formula; system; functional; remark; segregation energy from its most stable form, off the lattice sites beside an empty Cu site, in bulk CuAl2 (negative if bound) (most stable site) [eV]
Cl substituting for Cu at the coincidence interface of Al-terminated θ-CuAl2(001) with Ti(0001); area per solute 1.08 nm², surface cell ratio 3:15, relative rotation 15°, residual Ti strain 0.1% / -3.6%; DFT-PBEsol; "not checked against measurements; an idealized interface, with no sites tried inside the Ti; the partner has distorted; may depend strongly on the coverage; the interface was relaxed in a higher electronic state; the solute relaxes over 1 Å off that site"; -2.48